Computed values

formula & case & functional & remark & result \\
\hline
C atom in an interstitial site of the asymmetric 86° (8 -9 1 5)/(4 -3 -1 -15) GB in hcp Ru & site ranked 3 of 84 by stability with a machine-learned interatomic potential (1 = most stable), 0.97 solute atoms/nm² & PBEsol + Landauer transport & the same calculation in r2SCAN missed its lab check on pure metals' clean boundaries & specific resistance added to the clean boundary's -0.007 fΩ m²; specific resistance 0.808 fΩ m²; mean electron reflection probability (incident from the (8 -9 1 5) grain) 53.9 %; mean electron reflection probability (incident from the (4 -3 -1 -15) grain) 59.9 %; Landauer conductance per area 0.7037 ×10¹⁵ S/m² \\
Cl at the Σ5 (210)[001] symmetric tilt grain boundary of Ir (fcc) & sitting substitutionally on Ir positions, solute excess counted as 1.21 solute atoms per nm² & PBEsol with spin–orbit coupling + Landauer transport & the same calculation in r2SCAN missed its lab check on pure metals' clean boundaries; may not be converged & specific resistance added to the clean boundary's 0.045 fΩ m²; specific resistance 0.543 fΩ m²; mean electron reflection probability 51.5 %; Landauer conductance per area 0.9486 ×10¹⁵ S/m² \\
Al at the Σ13 (510)[001] symmetric tilt grain boundary in fcc Cu & substituting for Cu, 3.07 solute atoms per nm² & PBEsol + Landauer transport & the same calculation in r2SCAN missed its lab check on pure metals' clean boundaries; may not be converged & specific resistance added to the clean boundary's 0.038 fΩ m²; specific resistance 0.150 fΩ m²; mean electron reflection probability 14.5 %; Landauer conductance per area 0.9684 ×10¹⁵ S/m² \\
Si substituting for Ru at the Σ3 (111)[1-10] symmetric tilt grain boundary in CsCl-type RuAl & solute coverage 6.49 atoms/nm² & PBEsol + Landauer transport & the same calculation in r2SCAN missed its lab check on pure metals' clean boundaries; the functionals differ widely on the added resistance; may not be converged & specific resistance added to the clean boundary's 0.090 fΩ m²; specific resistance 1.59 fΩ m²; mean electron reflection probability 68.8 %; Landauer conductance per area 0.4320 ×10¹⁵ S/m² \\
nickel replacing aluminum at a Σ9 (221)/[1-10] symmetrical tilt grain boundary in NiAl with the CsCl structure & solute coverage 1.35 atoms/nm² & LAK + Landauer transport & the same calculation in r2SCAN missed its lab check on pure metals' clean boundaries; a lower structure may exist; may not be converged & specific resistance added to the clean boundary's 0.070 fΩ m²; specific resistance 1.25 fΩ m²; mean electron reflection probability 56.9 %; Landauer conductance per area 0.4563 ×10¹⁵ S/m² \\
interstitial C at the asymmetric 35.4° grain boundary (1 -4 1)/(-11 -4 5) (Σ27) in bcc Mo & site ranked 2 of 67 from the most stable by a learned potential, 0.79 solute atoms per nm² & PBEsol + Landauer transport & the same calculation in r2SCAN missed its lab check on pure metals' clean boundaries; the solute changed the boundary's structure & specific resistance added to the clean boundary's 0.055 fΩ m²; specific resistance 0.964 fΩ m²; mean electron reflection probability (incident from the (1 -4 1) grain) 55.2 %; mean electron reflection probability (incident from the (-11 -4 5) grain) 54.5 %; Landauer conductance per area 0.5690 ×10¹⁵ S/m² \\
Si substituting for Ti at the (131) twin boundary in C54 TiSi2 & 2.74 solute atoms per nm², with a the shortest axis and c the longest & LAK + Landauer transport & the same calculation in r2SCAN missed its lab check on pure metals' clean boundaries; may not be converged & specific resistance added to the clean boundary's -0.13 fΩ m²; specific resistance 1.78 fΩ m²; mean electron reflection probability 52.8 %; Landauer conductance per area 0.2965 ×10¹⁵ S/m² \\
O impurity at an interstitial site in the Σ75 asymmetric GB of fcc Rh, θ = 52.2°, (3 -4 0)/(2 -11 10) & site ranked 2 of 164 by stability with a machine-learned interatomic potential (1 = most stable), 0.92 solute atoms/nm² & LAK + Landauer transport & the same calculation in r2SCAN missed its lab check on pure metals' clean boundaries; the solute changed the boundary's structure & specific resistance added to the clean boundary's 0.014 fΩ m²; specific resistance 0.416 fΩ m²; mean electron reflection probability (incident from the (3 -4 0) grain) 49.6 %; mean electron reflection probability (incident from the (2 -11 10) grain) 49.2 %; Landauer conductance per area 1.186 ×10¹⁵ S/m² \\